Q: What does RPBE//rev-vdW-DF2 give for the reaction Mo(PhEt)2* → Mo(PhEt)* + PhEt* on Mo(110) precovered with 1.1 PhEt per nm² (1.75 nm² cell, PhEt: ethylbenzene) (remark: any barrier to entering the layer is left out; only an estimate, as no saddle converged)?
A: The transition-state energy relative to the gas-phase reactant is 2.15 eV.

Q: What does r²SCAN+rVV10 give for a surface W atom (bonded to 10 W, and to C and O of the adsorbate; 0.1 Å above the adsorbate-free surface's top heavy atom; one of 4 alike) beside the adsorbed product of the step Ru(dmbd)(CO)3 → Ru(dmbd)(CO)2* + CO* (dmbd = 2,3-dimethylbutadiene) on bare (110)-oriented tungsten surface (adsorption density 0.88 nm⁻²) (remark: the product may have lower forms)?
A: The shortest W-W bond distance is 2.68 Å, the max. W-W bond distance is 3.22 Å, the W(surface)-C(adsorbate) bond distance is 2.36 Å and the W(surface)-O(adsorbate) bond distance is 2.43 Å.